r2SCAN meta-GGA predicts that trigonal TiMoAs₂ in #164 has a Mo–As nearest-neighbor distance of 2.57 Å and a Ti–As nearest-neighbor distance of 2.57 Å.